DFT results

Task: estimate the rVV10 result for C8H20AsLiO4 in C2/c, #15.
Answer: minimum optical phonon frequency ω_min at the Γ point (imaginary modes negative) 26.31 cm^-1

Task: estimate the r2SCAN+D3(BJ) result for cinnabar-type mercury selenide in P3_221, #154.
Answer: minimum optical phonon frequency ω_min at the Γ point (imaginary modes negative) 29.23 cm^-1

Task: estimate the DFT (PBEsol) result for In4BPSb4 in R3m.
Answer: minimum optical phonon frequency ω_min at the Γ point (imaginary modes negative) -122.0 cm^-1

Task: estimate the DFT (PBEsol) result for RuPd3Co2Si3 (ruthenium palladium cobalt silicide) in Amm2, #38.
Answer: minimum optical phonon frequency ω_min at the Γ point (imaginary modes negative) 83.94 cm^-1

Task: estimate the MACE-MPA-0+D3(BJ) (machine-learned potential) result for Ga6NP3As2 in Pm, #6.
Answer: minimum optical phonon frequency ω_min at the Γ point (imaginary modes negative) 63.78 cm^-1

Q: What does PET-MAD-S 1.6 (machine-learned potential) give for Na2HgSiSe3Te in Cm?
A: The minimum optical phonon frequency ω_min at the Γ point (imaginary modes negative) is 35.11 cm^-1.

Task: estimate the DFT-LDA result for PtS (platinum(II) sulfide) in P4_2/mmc, #131 (biaxially strained by -0.75% in the (001) plane).
Answer: minimum optical phonon frequency ω_min at the Γ point (imaginary modes negative) 103.2 cm^-1

Task: estimate the HSE06 hybrid DFT result for Mg4Sc5Ni in P4/mmm.
Answer: minimum optical phonon frequency ω_min at the Γ point (imaginary modes negative) 61.08 cm^-1

Task: estimate the DFT (PBEsol) result for 4H-germanium in P6_3/mmc, #194 (under +4.5% shear between [0001] and [11-20]).
Answer: minimum optical phonon frequency ω_min at the Γ point (imaginary modes negative) 46.25 cm^-1

Task: estimate the DFT (PBEsol) result for ZnHgSSe in P3m1, #156 (biaxially strained by -4.5% in the (10-10) plane).
Answer: minimum optical phonon frequency ω_min at the Γ point (imaginary modes negative) 26.60 cm^-1

Task: estimate the HSE06 hybrid DFT result for MgLuCu2 in Cmcm.
Answer: minimum optical phonon frequency ω_min at the Γ point (imaginary modes negative) 52.86 cm^-1

Q: What does SevenNet-l3i5 (machine-learned potential) give for Sr2RuPbO6 (strontium ruthenium lead oxide) in P4/mmm, #123?
A: The minimum optical phonon frequency ω_min at the Γ point (imaginary modes negative) is -175.2 cm^-1.

Q: What does DFT (PBEsol) give for MgMoO4 (magnesium molybdate) in I4_1/a, #88?
A: The minimum optical phonon frequency ω_min at the Γ point (imaginary modes negative) is 116.4 cm^-1.

Q: What does PET-MAD-S 1.6 (machine-learned potential) give for Au2ZnSiS4 in Pc?
A: The minimum optical phonon frequency ω_min at the Γ point (imaginary modes negative) is 33.47 cm^-1.

Q: What does PET-OMat-S (machine-learned potential) give for Fe4RhPd3 intermetallic in P4/mmm, #123?
A: The minimum optical phonon frequency ω_min at the Γ point (imaginary modes negative) is 64.99 cm^-1.

Task: estimate the MACE-MPA-0 (machine-learned potential) result for NaBiTa2O6 (sodium bismuth tantalum oxide) in Fm-3m, #225.
Answer: minimum optical phonon frequency ω_min at the Γ point (imaginary modes negative) -93.00 cm^-1

Task: estimate the SevenNet-l3i5 (machine-learned potential) result for Mn3Fe3Co2Ni2 intermetallic in P4mm, #99.
Answer: minimum optical phonon frequency ω_min at the Γ point (imaginary modes negative) 60.40 cm^-1

Task: estimate the DFT (PBEsol) result for B4P3As in P3m1, #156 (under +3.6% shear between [11-20] and [1-100]).
Answer: minimum optical phonon frequency ω_min at the Γ point (imaginary modes negative) 130.1 cm^-1, average ε∞ 9.426 and zero-frequency electronic refractive index (directional average) 3.070

Task: estimate the MACE-MPA-0 (machine-learned potential) result for HfTi2CrC4 (hafnium titanium chromium carbide) in C2/m, #12.
Answer: minimum optical phonon frequency ω_min at the Γ point (imaginary modes negative) 119.4 cm^-1

Q: What does PET-MAD-S 1.6 (machine-learned potential) give for PbSn2HgS4 in Cmmm?
A: The minimum optical phonon frequency ω_min at the Γ point (imaginary modes negative) is -105.7 cm^-1.

Q: What does SevenNet-l3i5 (machine-learned potential) give for BaIrSnO6 (barium iridium tin oxide) in P312, #149?
A: The minimum optical phonon frequency ω_min at the Γ point (imaginary modes negative) is 80.92 cm^-1.

Task: estimate the HSE06+D3(BJ) result for C7H12Cl6N6O6 in C2, #5 (at a pressure of 2 GPa).
Answer: minimum optical phonon frequency ω_min at the Γ point (imaginary modes negative) 52.43 cm^-1

Task: estimate the DFT (PBEsol) result for Ag4SnSb (silver tin antimonide) in P4mm, #99.
Answer: minimum optical phonon frequency ω_min at the Γ point (imaginary modes negative) 48.01 cm^-1

Task: estimate the DFT-LDA result for KSnP (potassium tin phosphide) in P6_3mc, #186.
Answer: minimum optical phonon frequency ω_min at the Γ point (imaginary modes negative) 43.39 cm^-1

Task: estimate the PET-OMat-S (machine-learned potential) result for Co2B3 (cobalt boride) in P6_3/mmc, #194.
Answer: minimum optical phonon frequency ω_min at the Γ point (imaginary modes negative) 153.8 cm^-1

Q: What does r2SCAN+D3(BJ) give for C6H6N2OS2 in P2_1, #4?
A: The minimum optical phonon frequency ω_min at the Γ point (imaginary modes negative) is 51.90 cm^-1.

Task: estimate the HSE06 hybrid DFT result for Sr2SnTe3 in P-3m1.
Answer: minimum optical phonon frequency ω_min at the Γ point (imaginary modes negative) 42.09 cm^-1

Q: What does MACE-MPA-0 (machine-learned potential) give for Ti3TaCo4Ge4 in Pmm2?
A: The minimum optical phonon frequency ω_min at the Γ point (imaginary modes negative) is 46.96 cm^-1.

Q: What does SG4 give for MgHg2STe2 in P3m1, #156?
A: The minimum optical phonon frequency ω_min at the Γ point (imaginary modes negative) is 19.05 cm^-1.

Task: estimate the SevenNet-0 (machine-learned potential) result for Ba4YAsO8 in Cmmm, #65.
Answer: minimum optical phonon frequency ω_min at the Γ point (imaginary modes negative) 58.13 cm^-1

Q: What does MACE-MPA-0 (machine-learned potential) give for Ti2Cr2C3N in R-3m?
A: The minimum optical phonon frequency ω_min at the Γ point (imaginary modes negative) is 67.52 cm^-1.

Q: What does rVV10 give for C3H20N4O10 in Fmm2, #42 (at a pressure of 4 GPa)?
A: The minimum optical phonon frequency ω_min at the Γ point (imaginary modes negative) is 60.70 cm^-1.